Calculated properties

| compound | space group | theory | bulk modulus B [GPa] | measured |
|---|---|---|---|---|
| RuV2Si6 | No. 5 | r2SCAN | 201 | - |
| FeNi3 | I4/mmm | r2SCAN | 210 | - |
| Mn23Ta6 | No. 225 | r2SCAN | 112 | - |
| ordered W0.8Mo0.2 | No. 87 | r2SCAN | 311 | - |
| In4Fe3CoO12 | No. 194 | r2SCAN+U | 187 | - |
| Sn2ClF3 | No. 198 | r2SCAN | 21 | - |
| Ti6CO2 | No. 162 | r2SCAN | 196 | - |
| ThCr2Si2-type Co2SrSi2 | No. 139 | r2SCAN | 82 | - |
| ZrCo3Ga2 | P-3m1 | r2SCAN | 156 | - |
| TiO2 | C2 | r2SCAN | 61 | TiO2 (tetragonal): bulk modulus = 206 GPa (polycrystal, 293 K) |
| Nb4Mn2Be5Si | Amm2 | r2SCAN | 155 | - |
| Tl2Pd5NiH2 | No. 123 | PBEsol | 168 | - |
| Al2SiO5 | No. 15 | r2SCAN | 255 | Al2SiO5 (sillimanite, Pnma): bulk modulus = 166 GPa |
| LiCuFeAlO4 | P3m1 | r2SCAN+U | 151 | - |
| ScZrFe4 | F-43m | r2SCAN | 131 | - |
| Cu2Ni6Co2H5 | No. 164 | PBEsol | 212 | - |
| Al3Fe6Mn | No. 11 | r2SCAN | 131 | - |
| LiSi2O3N | Pc | r2SCAN | 65 | - |
| CoNiSe4 | No. 10 | r2SCAN | 54 | - |
| Mn2BaSb2 | No. 139 | r2SCAN | 40 | - |
| Nb2Si | No. 140 | r2SCAN | 200 | - |
| β-NaFeO2-type cadmium germanium nitride | - | r2SCAN | 163 | - |
| MnMo2O4 | Fd-3m | r2SCAN+U | 156 | - |
| Al2Pt5Y | No. 139 | r2SCAN | 190 | - |
| ZrBaN2 | No. 122 | r2SCAN | 86 | - |
| AgLi2F6 | No. 12 | r2SCAN | 58 | - |
| Co2Fe6VO20P3 | No. 1 | r2SCAN+U | 136 | - |
| Co4CrTi3Si4 | No. 189 | r2SCAN | 177 | - |
| Al2AgLiTe4 | No. 7 | r2SCAN+rVV10 | 39 | - |
| Be4BC2 | No. 166 | r2SCAN | 213 | - |
| CoPd2In3 | P-3m1 | PBEsol | 137 | - |
| Co5TeO7 | P21 | r2SCAN+U+rVV10 | 95 | - |